First-principles data

In2PSb in P-4m2; SevenNet-l3i5 (machine-learned potential); lowest q = 0 optical phonon frequency ν_opt (minus sign if imaginary) 56.01 1/cm